DFT results

LDA gives ordered SnCdSTe0.75Se0.25 in Fmm2 (remark: doubtful: it includes the strain energy of another functional's geometry) an energy of mixing from SnCdSSe and SnCdSTe in the Pmmn structure of 8.065 meV/atom.